Calculated properties

| Crystal | Method | Shortest bond from adsorbate C to surface Al [Å] | Shortest bond from adsorbate N to surface Al [Å] | C-H bond length within the adsorbate [Å] | C-N bond length within the adsorbate [Å] | N-H bond length within the adsorbate [Å] |
|---|---|---|---|---|---|---|
| CH2NH2 adsorbed on the (10-11) facet of Ni2Al3 with Al as the terminating layer | rev-vdW-DF2 | 2.06 | 2.05 | 1.10 | 1.52 | 1.03 |